rev-vdW-DF2 gives the band of the antisymmetric C-H stretch of CH3 bonded to Si (the lower in wavenumber of 2 such; 2 modes per cell) at the reacting site after the step O-H* + O-SiMe2(NMe2)* → (O)2SiMe2* + HNMe2 (earlier: SiMe2(NMe2)2 binds at O-H and loses NMe2 as HNMe2) on hydroxylated α-Al2O3(0001), with 15.3 bridging OH per nm² (1.4 nm² cell) (remark: the product may have lower forms) an average length of the bonds undergoing the stretching vibration of 1.104 Å.

B3LYP-D4/C-PCM gives the third transition state in the aqueous cleavage of the Si-O bond of SiF3-OSn(OH)3 (a cluster model of a silicate of Sn) by OH⁻ (3 further explicit waters, etchant at 1 mol/L, associative path; at this point: Si-O forms) a r(Si–O_leaving) of 1.762 Å, a magnitude of the imaginary wavenumber of 64 cm^-1, a forming Si–O bond distance of 3.101 Å and an angle θ between the incipient bond and the bond to the leaving group (LG) of 79 °.

r2SCAN+rVV10 predicts that the reaction Si-Si + H2 → Si-H + H-Si of one molecule with one Si-Si bond in Si-rich hydrogenated amorphous silicon nitride (a-SiN:H, 13 at.% H, Si52N56H16 supercell) (at one 2.37 Å bond picked as typical, with the attacked Si bonded to 1 H, 2 N and 1 Si, and the leaving Si to 2 N and 2 Si at angles of 105°, 115° and 124° to the bond, with the molecule beside it, before it reacts) (remark: the glass is a bond-switching model) has a partial charge of the attacked silicon from Bader analysis of 2.30 e, a Bader charge of the leaving silicon of 1.73 e, a Bader charge of the molecule-derived attacking H of -0.04 e and a QTAIM charge of the transferred H atom of -0.08 e.

r2SCAN on HSE06 geometries gives silver incorporated on the silicon sublattice (Ag_Si) in β-trisilicon tetranitride (space group #176) (charge -1, spin 1, about Cs symmetry, nucleus: N with 3 Si at 1.72 to 1.74 Å, 4.62 Å from the atom with the most spin) a ¹⁴N nuclear quadrupole coupling constant of -1.99 MHz and a Voronoi atomic spin population ρ of 0.052 electrons.

HSE06 on r2SCAN geometries predicts that an O atom (bonded to 2 In and 1 Zn; 3.91 Å from the defect) at interstitial H (charge -1; as a hydroxyl; nearest metals Zn at 2.5 Å, In at 2.5 Å, Zn at 2.6 Å, In at 2.7 Å and Zn at 2.7 Å) in amorphous oxide of In and Zn in the atomic ratio 1:3 (remark: such values missed their lab check; a learned potential made the glass; it may ionize in a larger cell; metals trap two of the electrons, and in HSE06 such forms are almost never as stable as charge +1) has a ¹⁷O quadrupolar coupling constant C_Q of 5.27 MHz.

harmonic transition-state theory on r2SCAN+rVV10//rev-vdW-DF2 predicts that SiH2Cl2(a) → SiHCl2(a) + H(a) on Si-terminated Mo3Si(110) predosed to a coverage of 14.8 F atoms/nm² (in-plane cell area 1.35 nm²) (remark: the same calculation in rev-vdW-DF2 missed its lab check on clean surfaces' barriers; the layer has a lower arrangement that the search missed; the surface itself rearranges; counts from the reactant's rearranged layer; may include a further rebuilding of the surface) has a log10(sr) at 300 °C, with sr the reactive sticking coefficient without blocking by the layer of -12.9.

ωB97M-V/SMD//B3LYP-D4 gives the breaking of the Si-Ge bond in a cluster model of SiGe, SiH2(GeH3)-GeH3, on reaction with HF2⁻ in the aqueous phase (with 4 extra explicit water molecules and 1 M etchant, via an associative route) (remark: this method missed its lab check) an electronic energy of the fourth transition state (hydrogen transfer) relative to the isolated reactants of 10.2 kJ/mol and an electronic energy of the product complex relative to the isolated reactants of -101.5 kJ/mol.

r2SCAN gives an O atom (bonded to 3 In and 1 Zn; 3.01 Å from the defect) at an O vacancy (charge +2; the missing O was bonded to 3 In and 1 Zn; nearest metals Zn at 2.0 Å, In at 2.4 Å, In at 2.5 Å, In at 2.6 Å and In at 3.3 Å) in amorphous oxide of In and Zn in the atomic ratio 2:1 (remark: not checked against measurements; a learned potential made the glass; without the cell's charged background, about 0.2 eV higher per unit of positive charge; with the core hole its sign may differ) an initial-state O 1s core-level binding energy shift relative to the O average in the defect-free film of 0.60 eV and an initial-state O 1s core-level shift (CLS) from the same atom's binding energy in the pristine structure of 0.55 eV.